CaCeCuS4 (P21/m)
functional: r2SCAN meta-GGA
occupied S 3p band center relative to the Fermi level: -3.08 eV

Bi2In3Sr2 (C2/m, monoclinic)
functional: r2SCAN+rVV10
occupied Bi 6p band center relative to the Fermi level: -2.57 eV